DFT results

- LaAuSn in P-6m2: r2SCAN compression modulus 74 GPa